First-principles data

Compound & Symmetry & Case & Functional & Remark & E_surf [J/m²] \\
\hline
Ni7PdSi8 & P-1 & (110) surface, no spin & PBEsol & - & 2.00 \\
Bi25GaO39 & P1 & (0 1 0)-oriented surface & r2SCAN & - & 0.48 \\
Y4GaN3 & P63/mmc & (10-12) surface & r²SCAN+rVV10 & - & 1.67 \\
Pt5Si2 & C2/c & (1 1 -2)-oriented surface & r2SCAN & - & 1.36 \\
Tb5Se4 & R-3m & (0001)-oriented surface & r2SCAN & - & 1.02 \\
orthorhombic perovskite CaVO3 & - & (1 2 0)-oriented surface & r2SCAN & - & 0.95 \\
In2SbSe & P4/mmm & (0 0 1)-oriented surface & RPBE & - & 0.17 \\
Th5Pb3 & P63/mcm & (21-30)-oriented surface & r2SCAN & - & 1.17 \\
Ba4ZrN4 & P-1 & (0 1 1)-oriented surface & r2SCAN & - & 0.54 \\
Fe5Ni2ZnSb16 & P2/m & (1 0 0)-oriented surface & r2SCAN & - & 0.78 \\
Zr3O & R32 & (11-26)-oriented surface & r2SCAN & - & 1.81 \\
Ba8Pt7HfTe8O48 & P312 & (10-10)-oriented surface & r2SCAN & may be polar & 1.35 \\
Bi16TiO19(SO3)7 & P1 & (1 0 0)-oriented surface & r2SCAN & may be polar & 0.48 \\
CuAlTeSe & Cc & (1 1 -1)-oriented surface & r2SCAN & - & 0.44 \\
Zr2Be17 & R-3m & (12-32) surface & r²SCAN+rVV10 & - & 2.90 \\
SnTe5 & P-3m1 & (11-22)-oriented surface & r²SCAN+rVV10 & - & 0.36 \\
HgGa4As4Se & R3m & (0001) surface & r²SCAN+rVV10 & may be polar & 0.80 \\
Ba4SnSb4 & P42/nmc & (2 1 0)-oriented surface & r²SCAN+rVV10 & - & 0.49 \\
Au(NO2)(NO3)4 (nitronium tetranitratoaurate) & P21/c & (1 0 -1)-oriented surface & r²SCAN+rVV10 & - & 0.25 \\
BaAg2Te2 & Pnma & (2 1 0)-oriented surface & r2SCAN & - & 0.41 \\
K2Cu2Te5 & Cmcm & (010) surface & r2SCAN & - & 0.25 \\
KTaWO6 & Ima2 & (0 1 3)-oriented surface & r2SCAN & - & 0.83 \\
NdCoAsH & P4/nmm & (1 0 1)-oriented surface & r2SCAN & - & 1.19 \\
Sc2PdIn & Fm-3m & (110) surface & r2SCAN & - & 1.05 \\